Simulation summary

1. P63/mmc C(0001) on C2/m Zn2V2O7(110): r2SCAN+rVV10 (remark: this method failed a lab check: work of separation) work of separation 0.295 J/m²